Simulation summary

At the DFT-r2SCAN level, a molybdenum-for-magnesium substitution (Mo(Mg)) in ordered Mg0.25Zn0.75Se [No. 215] (alloy with ordered site occupancies) shows a closest molybdenum–selenium distance, charge state +2 of 2.45 Å, an off-center distance of the Mo dopant, charge state +2 of 0.01 Å, a closest molybdenum–selenium distance, charge state +1 of 2.51 Å, an off-center distance of the Mo dopant, charge state +1 of 0.16 Å, a closest molybdenum–selenium distance, charge state 0 of 2.58 Å and an off-center distance of the Mo dopant, charge state 0 of 0.00 Å.